First-principles data

With RPBE, we obtain for the hop of a host Si atom into an adjacent Si vacancy in calcium monosilicide (Cmcm) (jump distance 3.9 Å, fractional displacement (0, 0, -1)) (remark: not checked against measurements) an energy barrier of 1.99 eV.
With r²SCAN+rVV10, we obtain for the reaction HfCp2Cl2 → C10H9Cl2Hf* + H* (by C-H scission; HfCp2Cl2 = dichlorobis(cyclopentadienyl)hafnium) at a full inhibitor layer of bis(dimethylamino)dimethylsilane (bound by SiMe2(NMe2)2 → SiC6H17N2* + ½ H2; 1.9 per nm²) on clean Ru(0001) (1.57 nm² supercell) (remark: not checked against measurements; the inhibitors move aside, over an unknown barrier) a reaction energy (from the separated reactants to the adsorbed products) of -0.10 eV.
With r2SCAN, we obtain for interstitial H near the interface of SiO2 on Si0.75Ge0.25(110) strained to Si (5.2 Å into the amorphous SiO2 from interface 2, bonded to 1 O at charge +1, bonded to 1 Si at charge -1, Fermi level at the VBM of Si0.75Ge0.25, against H2 molecules) (remark: one site in one model; not checked against measurements) a formation energy (charge 0) of 2.30 eV.
With r²SCAN+rVV10 on rescaled rev-vdW-DF2 geometries, we obtain for Sb substituting for one Si atom at a depth of 4.9 Å in Ni/Si-terminated NiSi(111) (axes chosen so that b < a < c) (remark: the same calculation in rev-vdW-DF2 missed its lab check on pure metals) a substitution energy (Sb taken from gaseous SbH3 minus 3/2 H2, Si returned to solid Si) of 0.16 eV.
With ωB97M-V//ωB97X-D3(BJ), we obtain for gaseous Ir(OMe)3 (name: trimethoxoiridium) a Ir 5d share of the extra electron's orbital in the relaxed anion of 75 %, a O 2p share of the extra electron's orbital in the relaxed anion of 18 % and a root-mean-square radius of the extra electron's orbital in the relaxed anion of 1.4 Å.
With r2SCAN, we obtain for the N_O defect in a-In-Ga-Zn-O with a cation ratio of In:Ga:Zn = 10:1:1 (charge state 0, N–Zn bond length 1.97 Å, N–In bond lengths 2.15 and 2.17 Å) (remark: a learned potential made the glass) a Bader charge of that N of -1.13 e.
Calculations on gaseous GaMe2Ph⁺ (doublet, cation of: dimethyl(phenyl)gallium) with ωB97X-D3(BJ) yield a Hirshfeld charge on the Ga atom of 0.62 e, a least positive Hirshfeld charge on one methyl ligand of -0.04 e, a most positive Hirshfeld charge on one methyl ligand of -0.03 e, a Hirshfeld charge on the phenyl ligand of 0.45 e, a Hirshfeld spin population on the Ga atom of 0.08 and a lowest Hirshfeld spin population on one methyl ligand of 0.00.
With HSE06, we obtain for tin incorporated on the zirconium sublattice (Sn<sub>Zr</sub>) in monoclinic zirconium dioxide (most stable configuration of each charge state) (remark: not checked against measurements) a transition level above valence band (+1/0) of 0.27 eV, a pressure coefficient of the transition level's height above the valence band (+1/0) of -8 meV/GPa and a pressure coefficient of the transition level's depth below the conduction band (+1/0) of 4 meV/GPa.
Calculations on a free-standing 2.87 nm thick (100) film of NiSi2 (Fm-3m) (21 atomic layers, both faces Si-terminated, 300 K, current along [001]) with RPBE on rescaled r²SCAN geometries (remark: not checked against measurements) yield a ballistic conductance per width (Fermi level shifted by -0.2 eV) of 20.1 G₀/nm, a ballistic conductance per width (Fermi level shifted by -0.1 eV) of 20.5 G₀/nm, a ballistic conductance per width (Fermi level shifted by +0.1 eV) of 23.9 G₀/nm and a ballistic conductance per width (Fermi level shifted by +0.2 eV) of 23.8 G₀/nm.
Calculations on Ge–Si bond cleavage in Ge(SiH<sub>3</sub>)(OH)<sub>2</sub>-SiH<sub>3</sub> (a cluster model of SiGe) by F⁻ in aqueous solution (plus 2 explicit H2O, etchant conc. 1 M, proceeding associatively) with ωB97M-V/SMD//B3LYP-D4 (remark: this method missed its lab check) yield a Gibbs energy of the reactant complex relative to the separated reactants (25 °C) of 7.3 kJ/mol, a Gibbs energy of the first transition state relative to the separated reactants (Ge-F forms, 25 °C) of 27.2 kJ/mol, a Gibbs energy of the first intermediate relative to the separated reactants (adduct, 25 °C) of 22.8 kJ/mol, a Gibbs energy of the second transition state relative to the separated reactants (Ge-Si breaks, 25 °C) of 105.8 kJ/mol, a Gibbs energy of the second intermediate relative to the separated reactants (with the bond broken and a new group on the center, 25 °C) of 100.4 kJ/mol and a Gibbs energy of the third transition state relative to the separated reactants (H transfer, 25 °C) of 107.5 kJ/mol.
With PBEsol, we obtain for diffusion of the interstitial C in bulk CsCl-type NiAl (remark: not checked against measurements) a migration barrier of 0.42 eV.
With PBE0-D3(BJ)//ωB97X-D3(BJ), we obtain for the product complex of the gas-phase reaction Hf(N(CH3)2)4 + Si(OH)(NH2)3 → Hf(OSi(NH2)3)(N(CH3)2)3 + HN(CH3)2 (singlet; second reactant: a molecular model of a silanol on nitride; surface modeled: silicon nitride) (remark: not checked against measurements) an enthalpy at 298 K relative to the separated reactants of -160.3 kJ/mol.
Calculations on an In atom (neighbours O at 2.09, 2.13, 2.20, 2.23, 2.25 and 2.38 Å; nearest metal Zn at 2.89 Å; 3.42 Å from the defect) at an O vacancy (charge +1; the missing O was bonded to 2 In and 2 Zn; nearest metals Zn at 2.0 Å, In at 2.1 Å, In at 2.4 Å, Zn at 2.8 Å and In at 3.4 Å) in In-Ga-Zn oxide (amorphous, 2:1:3 metal atomic ratio) with r2SCAN (remark: not checked against measurements; a learned potential made the glass; it may ionize in a larger cell; this method's Ga and In couplings were 30 to 70% too small in two measured radicals; the isotropic part lacks core polarization; this form is never the stable one in HSE06) yield an isotropic ¹¹⁵In hyperfine coupling of 115 MHz, a principal ¹¹⁵In hyperfine value (smallest in size) of 113 MHz, a principal ¹¹⁵In hyperfine value (middle in size) of 114 MHz and a principal ¹¹⁵In hyperfine value (largest in size) of 118 MHz.
Calculations on the etch step (*O)SiF3 + CH3F(g) → *OCH3 + SiF4(g) (CH3F breaking the last Si-O back bond; once the site has reacted with 2 HF) on amorphous SiO<sub>2</sub> surface with a coverage of 4.1 OH/nm² (reaction site: Si, initial bonds to F: 1.56, 1.57 and 1.57 Å, to O: 1.60 Å, bond broken: 1.60 Å, cell area: 1.45 nm²) with transition-state theory on r²SCAN+rVV10 (remark: this method missed its lab check on barriers; one patch of a glass that a learned potential made; one site of one small amorphous model; the surface is metastable, as it has a lower form) yield a log10 of the rate of crossing the barrier in s⁻¹ (from the gas at 1 Torr, per free site, 25 °C) of -28.8, a log10 of the rate of crossing the barrier in s⁻¹ (from the gas at 1 Torr, per free site, 250 °C) of -15.7, a log10 of the rate of crossing the barrier in s⁻¹ (from the gas at 1 Torr, per free site, 600 °C) of -8.6, a log10 of the rate constant of crossing the barrier in s⁻¹ (from the adsorbed state, 25 °C) of -25.0, a log10 of the rate constant of crossing the barrier in s⁻¹ (from the adsorbed state, 250 °C) of -9.5 and a log10 of the rate constant of crossing the barrier in s⁻¹ (from the adsorbed state, 600 °C) of -1.2.
Calculations on an In atom (with a share of the trapped electrons; neighbours O at 2.15, 2.19 and 2.26 Å; nearest metal In at 2.97 Å; 1.96 Å from the defect) at an O vacancy (charge 0; the missing O was bonded to 3 In and 1 Zn; nearest metals In at 2.0 Å, In at 2.4 Å, Zn at 2.6 Å, In at 2.8 Å and Zn at 3.4 Å) in amorphous indium zinc oxide with an atomic In:Zn ratio of 1:1 with HSE06 on r²SCAN geometries (remark: such values missed their lab check, which had only other elements; a learned potential made the glass) yield a quadrupole coupling C_Q of ¹¹⁵In of -321 MHz and a field-gradient asymmetry η of 0.61.
With harmonic transition-state theory on r²SCAN+rVV10//rev-vdW-DF2, we obtain for the reaction SiCl3N(CH3)2* → N(CH3)2* + SiCl3* on Si-terminated TaSi2(10-12) (remark: the same calculation in rev-vdW-DF2 missed its lab check on barriers) a log10 of the forward rate constant in s⁻¹ (200 °C) of -2.4, a log10 of the forward rate constant in s⁻¹ (300 °C) of 0.2, a log10 of the forward rate constant in s⁻¹ (400 °C) of 2.0, a log10 of the backward rate constant in s⁻¹ (300 °C, per site at unit coverages) of -6.9 and a log10 of the reaction probability per collision from the gas (300 °C) of -11.5.